DFT results

r2SCAN+rVV10 predicts that an antiparallel bilayer of Bi2Se3 on InSe in AbbA CbAcB stacking (stacking written from the bottom layer up, anion sites capitalized, lattice mismatch fully accommodated by strain) (remark: not checked against measurements) has an energy relative to AbbA BaCbA stacking of -6.22 meV per unit cell, an interlayer spacing d (between the facing atomic planes) of 2.964 Å, an electrostatic potential jump from the vacuum below to the vacuum above of -0.3 mV, a frequency of the shearing vibration between rigid layers of 12.7 cm^-1, an interlayer breathing mode of rigid layers of 20.1 cm^-1 and an areal density of electrons transferred from the bottom to the top layer of 0.86 ×10¹² cm⁻².